DFT results

LaTaO4 (space group Cmc21) by HSE06 -> computed smallest direct band-gap energy E_g,dir 5.02 eV
Ba₄SbCl₅ (space group #71) by HSE06 -> computed smallest direct band-gap energy E_g,dir 1.93 eV, computed E_g (with SOC) 1.86 eV